Simulation summary

TiNbGe2Si2 in F222 was studied in rev-vdW-DF2, where its near-Fermi-level density of states (DOS, window half-width ≈ 0.2 eV) equals 0.276 states/eV per atom.
Ga substituting for Zn (next to 3 Se and 1 Te) in Zn2HgSeTe2 in P3m1 (1 in 8) was studied in PBE0 (remark: doubtful), where its total spin moment ms of the cell equals 0.500 Bohr magnetons and its largest atomic spin magnetic moment equals 0.141 Bohr magnetons.
A neutral Ge-site vacancy (next to 2 Ge and 2 Sn) in Si3Ge2Sn in Imm2 (30-atom supercell, referenced to the pure elements) was studied in SevenNet-l3i5 (machine-learned potential), where its E_f equals 1.10 eV.
The (1 0 0) face of LaCuOS in P4/nmm (d_slab = 3.9 Å) was studied in r²SCAN, where its ionization potential equals 4.27 eV.